DFT results

Within r2SCAN+rVV10, Pt4SeS3 (space group I-42m) (remark: doubtful: it includes the strain energy of another functional's geometry) is found to have a mixing enthalpy with respect to P42/mmc PtS and P42/mmc PtSe of 16.07 meV per atom.